α-AlF3(01-12) at its sixfold site, reaction Al* + PMe3(g) → Al(PMe3)* at a top Al atom (originally bonded to 6 F), 1.92 nm² cell by rev-vdW-DF2//r2SCAN+rVV10 (remark: not checked against measurements; a state may be metastable) → reaction energy of the ligand's uptake -1.62 eV
2H-AlN, potassium on the aluminum site, charge -1, spin 1/2, about Cs symmetry, nucleus: N with 3 Al at 1.88 to 1.91 Å and 1 K at 2.29 Å, with the most spin by HSE06 → isotropic part of the nitrogen-14 hyperfine tensor 24.5 MHz, dipolar hyperfine coupling T of ¹⁴N (A∥ = A_iso + 2T) 38.0 MHz, quadrupolar coupling constant C_Q for nitrogen-14 5.09 MHz, asymmetry parameter η 0.03, integrated spin magnetization in the atom's Voronoi volume 0.793 electrons, integrated s spin density inside the atomic PAW sphere 0.019 electrons
gaseous SiMe3(vinyl), name: vinyltrimethylsilane by binary-encounter-Bethe (BEB) theory on G0W0 levels//ωB97X-D3(BJ) (remark: this method missed its lab check) → maximum total EI cross section 18.5 Å²
anatase TiO2, aluminum on the titanium site neighboring fluorine on the oxygen site, charge +1, spin 1/2, about C1 symmetry, nucleus: F with 1 Al at 1.90 Å and 2 Ti at 2.12 to 2.29 Å, part of the defect, 2.6 Å from the atom with the most spin by r2SCAN on HSE06 geometries (remark: a lower, rearranged state exists; in a test radical the isotropic part was over 25% off the all-electron value) → ¹⁹F isotropic hyperfine interaction A_iso 26.9 MHz, anisotropic ¹⁹F hyperfine constant b (A∥ = a + 2b) 26.5 MHz
Mg+Hf co-substituted rocksalt Al0.75Sc0.25N (cation-site fractions: 8.33% Mg, 8.33% Hf), cell and ions relaxed to zero stress, single Al28Sc12Hf4Mg4N48 SQS cell by r2SCAN+rVV10 (remark: not checked against measurements) → cell parameter a 4.244 angstrom
cubic diamond (C), gold at a substitutional site, charge -1, spin 1, about C3v symmetry, nucleus: C with 3 C at 1.47 to 1.50 Å and 1 Au at 1.91 Å, 1.91 Å from the atom with the most spin, mean of 3 alike by PBEsol on HSE06 geometries → isotropic ¹³C hyperfine coupling constant 12.4 MHz, b(¹³C) (where A∥ = a + 2b) 17.3 MHz, integrated spin magnetization in the atom's Voronoi volume 0.286 electrons
beta-Si3N4 in P6_3/m, #176, carbon on the silicon site neighboring titanium on the silicon site, spin state with total moment 0 μB for defect charge 0 and 1 μB for defect charge -1, metastable form of the defect at charge 0 by DD-r2SCAN → (0/1-) defect level above the top of the valence band 3.45 eV, (0/1-) defect level below the bottom of the conduction band 3.50 eV
surface reaction HCHO_ads → CH2_ads + O_ads on Ir(111) with 2.9 × 10¹⁴ cm⁻² of preadsorbed PF3, 1.03 nm² surface supercell by r2SCAN+rVV10//rev-vdW-DF2 (remark: the same calculation in rev-vdW-DF2 missed its lab check on clean surfaces' barriers) → activation energy (E_a) relative to the adsorbed reactant state 1.07 eV, TS energy shift, covered minus clean surface, gas-referenced 0.07 eV